According to r²SCAN, LiY$_{2}$C$_{3}$O$_{9}$F in P$\bar{6}$m2 has an ε$_{s}$ of 13.9.